Simulation summary

Q: What does TASK on r2SCAN geometries give for Ga:CdSe in the wurtzite (P6₃mc) structure at [Ga] = 4.9×10²⁰ cm⁻³, i.e. 2.78% of the Cd sites (periodically repeated neutral impurity, at the pure host's r2SCAN+rVV10 lattice constants, SOC not included) (remark: the same calculation in HSE06 missed its lab check)?
A: The theoretical host band gap change from the same number of free electrons alone (jellium countercharge, no dopant atoms) is -0.042 eV, the increase in the absorption threshold energy on adding the same number of electrons to the undoped host in jellium is 1.068 eV, the electron optical effective mass (undoped host, same electron concentration, jellium background) is 0.339 m₀ and the unscreened plasma energy ħω_p of the undoped host at the same electron density in jellium is 1.41 eV.

Q: What does HSE06 on r2SCAN geometries give for CdTe (F-43m) with Cl replacing 6.25% of the Te atoms (9.0×10²⁰ cm⁻³) (periodically repeated neutral impurity, at the pure host's r2SCAN+rVV10 lattice constants, SOC not included) (remark: this method missed its lab check)?
A: The theoretical host band gap change from the same number of free electrons alone (jellium countercharge, no dopant atoms) is -0.076 eV.

Q: What does LAK on r2SCAN geometries give for sulfur-doped P6₃mc InN with 2.78% substitution on the nitrogen sublattice (8.9×10²⁰ dopant atoms/cm³) (periodic dopants in the neutral charge state, lattice vectors of the r2SCAN-relaxed undoped host, spin-orbit effects omitted) (remark: the same calculation in HSE06 missed its lab check)?
A: The theoretical host band gap change from the same number of free electrons alone (jellium countercharge, no dopant atoms) is -0.018 eV, the increase in the absorption threshold energy on adding the same number of electrons to the undoped host in jellium is 1.662 eV, the electron optical effective mass (undoped host, same electron concentration, jellium background) is 0.413 m₀ and the unscreened plasma energy ħω_p of the undoped host at the same electron density in jellium is 1.72 eV.

Q: What does r2SCAN give for InSb (F-43m) with Si replacing 1.56% of the In atoms (2.3×10²⁰ cm⁻³) (periodically repeated neutral impurity, at the pure host's r2SCAN+rVV10 lattice constants, SOC not included) (remark: the same calculation in HSE06 missed its lab check)?
A: The theoretical host band gap change from the same number of free electrons alone (jellium countercharge, no dopant atoms) is -0.001 eV.

Task: estimate the LAK on r2SCAN+rVV10 geometries result for γ-InSe (R3m) with Cd on 2% of the In sites (3.4×10²⁰ cm⁻³) (bulk layered crystal, periodic array of neutral dopants, site beside 3 Se and 1 In (in its layer's upper half, along z), at the undoped r2SCAN+rVV10 lattice, site symmetry 3m, no spin-orbit coupling) (remark: the same calculation in HSE06 missed its lab check; another form is close in energy, and other methods may prefer it).
Answer: theoretical change in Eg on adding as many holes to the undoped host in jellium 0.007 eV, upward shift of the absorption onset energy (pristine host, same hole density, uniform neutralising background) 0.467 eV, hole optical effective mass (undoped host, same hole concentration, jellium background) 0.505 m₀ and unscreened Drude plasma frequency of the pure host with equivalent jellium-compensated hole doping 0.963 eV

Q: What does HSE06 on r2SCAN geometries give for the P63mc phase of ZnO incorporating 2.6×10²¹ Bi atoms per cm³ in place of 6.25% of its Zn atoms (periodic dopants in the neutral charge state, lattice vectors of the r2SCAN-relaxed undoped host, spin-orbit effects omitted) (remark: this method missed its lab check)?
A: The theoretical host band gap change from the same number of free electrons alone (jellium countercharge, no dopant atoms) is -0.273 eV, the increase in the absorption threshold energy on adding the same number of electrons to the undoped host in jellium is 1.819 eV, the electron optical effective mass (undoped host, same electron concentration, jellium background) is 0.531 m₀ and the unscreened plasma energy ħω_p of the undoped host at the same electron density in jellium is 2.62 eV.

Task: estimate the HSE06 on r2SCAN geometries result for α-Ga2O3 (R-3c) with Hf on 6.25% of the Ga sites (2.6×10²¹ cm⁻³) (periodic array of neutral dopants, at the undoped r2SCAN lattice, no spin-orbit coupling) (remark: this method missed its lab check).
Answer: theoretical host band gap change from the same number of free electrons alone (jellium countercharge, no dopant atoms) -0.249 eV, electron optical effective mass (undoped host, same electron concentration, jellium background) 0.492 m₀ and unscreened plasma energy ħω_p of the undoped host at the same electron density in jellium 2.70 eV

Q: What does LAK on r2SCAN geometries give for GaP (F-43m) with a substitutional carbon concentration of 1.5×10²¹ cm⁻³ (6.25% of the phosphorus sublattice) (periodic dopants in the neutral charge state, lattice vectors of the r2SCAN-relaxed undoped host, spin-orbit effects omitted) (remark: the same calculation in HSE06 missed its lab check)?
A: The theoretical change in Eg on adding as many holes to the undoped host in jellium is 0.042 eV, the hole optical effective mass (undoped host, same hole concentration, jellium background) is 0.514 m₀ and the unscreened Drude plasma frequency of the pure host with equivalent jellium-compensated hole doping is 2.03 eV.

Q: What does HSE06 on r2SCAN geometries give for rutile GeO2 (P42/mnm) with Sb on 4.17% of the Ge sites (1.5×10²¹ cm⁻³) (periodic array of neutral dopants, at the undoped r2SCAN lattice, no spin-orbit coupling) (remark: this method missed its lab check)?
A: The theoretical host band gap change from the same number of free electrons alone (jellium countercharge, no dopant atoms) is -0.132 eV, the increase in the absorption threshold energy on adding the same number of electrons to the undoped host in jellium is 1.462 eV, the electron optical effective mass (undoped host, same electron concentration, jellium background) is 0.455 m₀ and the unscreened plasma energy ħω_p of the undoped host at the same electron density in jellium is 2.13 eV.

Q: What does TASK on r2SCAN geometries give for AlP (F-43m) with a substitutional silicon concentration of 1.5×10²¹ cm⁻³ (6.25% of the aluminum sublattice) (periodic dopants in the neutral charge state, lattice vectors of the r2SCAN-relaxed undoped host, spin-orbit effects omitted) (remark: the same calculation in HSE06 missed its lab check)?
A: The theoretical host band gap change from the same number of free electrons alone (jellium countercharge, no dopant atoms) is -0.093 eV, the electron optical effective mass (undoped host, same electron concentration, jellium background) is 0.427 m₀ and the unscreened plasma energy ħω_p of the undoped host at the same electron density in jellium is 2.22 eV.

Q: What does LAK on r2SCAN+rVV10 geometries give for N-doped HfS2 (P3̅m1), 1.04% N_S, 3.1×10²⁰ cm⁻³ (bulk layered material, ordered neutral dopants, lattice constants fixed at pristine r2SCAN+rVV10 values, SOC neglected) (remark: the same calculation in HSE06 missed its lab check)?
A: The theoretical change in Eg on adding as many holes to the undoped host in jellium is 0.011 eV, the hole optical effective mass (undoped host, same hole concentration, jellium background) is 0.838 m₀ and the unscreened Drude plasma frequency of the pure host with equivalent jellium-compensated hole doping is 0.715 eV.

Task: estimate the TASK on r2SCAN geometries result for tungsten-doped TiO2 in the anatase (I41/amd) structure (W on 3.12% of Ti sites, 9.1×10²⁰ W atoms per cm³) (periodic dopants in the neutral charge state, lattice vectors of the r2SCAN-relaxed undoped host, spin-orbit effects omitted) (remark: the same calculation in HSE06 missed its lab check).
Answer: theoretical host band gap change from the same number of free electrons alone (jellium countercharge, no dopant atoms) 0.100 eV, electron optical effective mass (undoped host, same electron concentration, jellium background) 1.13 m₀ and unscreened plasma energy ħω_p of the undoped host at the same electron density in jellium 1.50 eV